{"compound": "ScNi3P2", "space_group": "C2/m", "method": "r2SCAN", "calculated energy band gap [eV]": 0.00}
{"compound": "AuGaI2Br2", "space_group": "P1, No. 1", "method": "HSE06", "calculated energy band gap [eV]": 3.31}
{"compound": "lithium yttrium bromide (Li3YBr6)", "space_group": "C2/c, No. 15", "method": "HSE06", "calculated energy band gap [eV]": 5.29}
{"compound": "AgSeH", "space_group": "Aem2, No. 39", "method": "HSE06", "calculated energy band gap [eV]": 1.74}
{"compound": "olivine iron germanium sulfide", "experiment": "band gap = 1.36 eV (direct)", "method": "HSE06", "calculated energy band gap [eV]": 2.09}
{"compound": "Ni2PdO4", "space_group": "Cmmm", "method": "HSE06", "calculated energy band gap [eV]": 3.00}
{"compound": "CsKPbCl4", "space_group": "I4mm, No. 107", "method": "r2SCAN+rVV10", "calculated energy band gap [eV]": 3.05}
{"compound": "SCBO (SrCu2(BO3)2)", "space_group": "I-42m, No. 121", "method": "HSE06", "calculated energy band gap [eV]": 3.86}
{"compound": "TlMnRhSe3", "space_group": "Cmcm, No. 63", "method": "r2SCAN", "calculated energy band gap [eV]": 0.07}
{"compound": "Hf6IrGa2", "space_group": "P-62m, No. 189", "method": "r2SCAN", "calculated energy band gap [eV]": 0.00}
{"compound": "Ni2IrS4", "space_group": "Imma, No. 74", "method": "r2SCAN", "calculated energy band gap [eV]": 0.00}
{"compound": "Rb3CuMn2Br9", "space_group": "P-3m1, No. 164", "method": "HSE06", "calculated energy band gap [eV]": 0.00}
{"compound": "AcON", "space_group": "C2/m", "method": "HSE06", "calculated energy band gap [eV]": 1.96}
{"compound": "Cs3SbBr6", "space_group": "P42/m, No. 84", "method": "HSE06", "calculated energy band gap [eV]": 3.57}
{"compound": "Ca4PuS5", "space_group": "I4/mmm, No. 139", "method": "HSE06", "calculated energy band gap [eV]": 0.00}
{"compound": "La4MgSi3O13", "space_group": "P63, No. 173", "method": "HSE06", "calculated energy band gap [eV]": 6.35}